First-principles data

| Crystal | Case | Method | Remark | Result |
|---|---|---|---|---|
| Cl_O in amorphous In-Ga-Zn-O (In:Ga:Zn = 5:1:3) | at an O site originally bonded to Ga at 1.88 Å, In at 2.16 Å, In at 2.18 Å, In at 2.23 Å | HSE06 | a learned potential made the glass; not checked against measurements; one site in one model | reaction energy of filling the O vacancy (negative if favourable) (from ½Cl2, charge 0 when empty and +1 when filled, Fermi level at the conduction band minimum) -0.68 eV; reaction energy of filling the O vacancy (negative if favourable) (from ½Cl2, charge +2 when empty and +1 when filled, Fermi level at the conduction band minimum) 0.15 eV |
| gas-phase reaction SiH2Me2 + HF → SiHMe2F + H2 | - | CCSD(T)//PBE0-D3(BJ) | not checked against measurements; the barrier from the reactants' complex may be much higher | activation enthalpy at 298 K (one step, from separated reactants) 126.1 kJ/mol |
| Ru(0001), with a quarter layer of O in hcp hollows (2×2) | C atom (bonded to 3 H and C; 4.5 Å above the adsorbate-free surface's top heavy atom) of intact adsorbed acetylacetone (enol), coverage 0.99 per nm² | r²SCAN+rVV10 | - | bond length C-H 1.09 Å; bond length C-C 1.49 Å |
| dried amorphous SiO2, with strained, exposed Si and 1.4 free OH per nm² | reaction SiH3Me → SiH2Me* + H* (opening one of the surface's Si-O bonds; SiH3Me = methylsilane), 1.45 nm² cell | rev-vdW-DF2//r²SCAN+rVV10 | not checked against measurements; one patch of a glass that a learned potential made; the slab has a lower form | reaction energy (from the separated reactants to the adsorbed products) -1.62 eV |
| low-density a-InGaZnO4 (ρ = 5.53 g/cm³) | Ga atom (neighbours O at 1.83, 1.85 and 1.90 Å; nearest metal Zn at 2.87 Å; 1.69 Å from the defect) with the most spin in its sphere at an O vacancy (charge +1; the missing O was bonded to 1 In, 1 Ga and 1 Zn; nearest metals Ga at 1.7 Å, Zn at 1.9 Å, In at 2.3 Å, Ga at 2.8 Å and Ga at 3.3 Å) | LAK on r²SCAN geometries | not checked against measurements; a learned potential made the glass; the isotropic part lacks core polarization; this form is never the stable one in HSE06 | isotropic ⁶⁹Ga hyperfine coupling 1643 MHz; principal ⁶⁹Ga hyperfine value (smallest in size) 1572 MHz; principal ⁶⁹Ga hyperfine value (middle in size) 1573 MHz; principal ⁶⁹Ga hyperfine value (largest in size) 1783 MHz |
| solid W(C13H28N3)(NtBu)2Cl (C13H28N3 has SMILES CC(C)N=C([N-]C(C)C)N(C(C)C)C(C)C) | molecular crystal, space group P-1, 2 formula units per primitive cell | PBE0-D4//rev-vdW-DF2 | the same calculation in rev-vdW-DF2 missed its lab check on differences between like compounds | static sublimation energy (no vibrations) 116.4 kJ/mol; sublimation enthalpy at 298 K (estimated as the static energy minus 2RT) 111.4 kJ/mol; D4 dispersion part of the static sublimation energy 131.1 kJ/mol |
| rock-salt MgO | stress-free, space group Fm-3m | r²SCAN+rVV10 | not checked against measurements | share of O in the valence band edge 0.98; share of O in the conduction band edge 0.51; share of Mg in the conduction band edge 0.49 |
| solid Hf(C9H18NO)3(NMe2) (C9H18NO has SMILES CC(C)(C)N=C([O-])C(C)(C)C) | molecular crystal, space group P21/c, 4 formula units per primitive cell, hypothetical packing copied from the Zr analogue, an ordered model of a disordered crystal | rev-vdW-DF2 | - | density 1.393 g/cm³; lattice constant along the unique axis 17.169 Å |
| gas-phase dissociative electron attachment e⁻ + RhCp(CO)(py) → RhCp(py)⁻ (rearranged) + CO | py: pyridine | r²SCAN-D4//ωB97X-D3(BJ) | not checked against measurements | thermochemical threshold energy at 0 K 1.07 eV |
| otherwise clean GaN(10-10) surface | reaction CH3* + H* → CH4(g) (recombinative desorption) at two bonded surface atoms (Al-CH3 and N-H), 1.32 nm² cell | r²SCAN+rVV10 | - | Bader charge of the reacting Al atom at the transition state 2.49 e; Bader charge of the reacting N atom at the transition state -1.83 e; Bader charge of the reacting H atom at the transition state 0.32 e; Bader charge of the reacting C atom at the transition state -0.60 e |
| hydrogen-passivated silicon (001) surface with 2×1 periodicity | reaction H* + H* → H2(g) (recombinative desorption) at neighbouring atoms of two dimers in one row (Si-H and C-H), 2.36 nm² cell | RPBE//r²SCAN+rVV10 | r2SCAN+rVV10 missed its lab check on barriers | activation barrier 2.98 eV; reverse barrier (from the adsorbed products) 0.47 eV |
| single Si vacancy in the near-interface region of Si3N4 on (001)-oriented Si | 3.8 Å into the Si from interface 2, at a site bonded to 4 Si | TASK | one site in one model; includes a wider rearrangement of the stack; not converged with the cell's size; the same calculation in HSE06 missed its lab check | effective correlation energy U (charge 0) 0.86 eV |
| Mo(110) (clean surface) | reaction MoO2Cl2 → MoO2Cl* + Cl* at a full inhibitor layer of hexamethyldisilazane (bound by SiMe3(NHSiMe3) → SiC3H10N* + SiC3H9*; 1.3 per nm²), less one molecule per cell,, 1.54 nm² cell, gas at 10 Pa | transition-state theory on rev-vdW-DF2//r²SCAN+rVV10 | not checked against measurements; an upper limit; with estimated vibrations | log10 of the net rate per site in s⁻¹, ignoring competing reactions (250 °C) 4.2; log10 of the net rate per site in s⁻¹, ignoring competing reactions (400 °C) 4.2; log10 of the net rate per site in s⁻¹, ignoring competing reactions (550 °C) 4.1 |
| Ti(NMe2)4 adsorbed on Si0.5Ge0.5(100)-(2×1), with one Cl on each dimer atom | coverage 0.82 per nm², intact | HSE06-D3//r²SCAN+rVV10 | not checked against measurements; the gap nearly closes, so it's sensitive to the cell and method; one random arrangement of the alloy; at best metastable, as a reacted form is lower in r2SCAN+rVV10 | adsorption energy (negative if bound) -0.64 eV |
| V_O filled by two H in amorphous In2O3 | mean over sites | HSE06 | a learned potential made the glass; not checked against measurements; the RPA puts such levels lower in energy | transition level below conduction band (+2/0) -1.19 eV; transition level below conduction band (+2/0, after any downhill hop at each charge) -1.09 eV |
| breaking of the silicon-hydrogen bond in SiH(GeH3)2-H (a molecular model of SiGe) by the F⁻ ion in water | 3 further explicit waters, etchant at 1 mol/L, associative path | PBE0-D3(BJ)/SMD//B3LYP-D4 | this method missed its lab check | Gibbs energy barrier at 25 °C (largest rise from the reactants or any minimum reached first) 114.5 kJ/mol; log10 of the Eyring rate per bond in s⁻¹ (25 °C, 1 mol/L of etchant) -7.3 |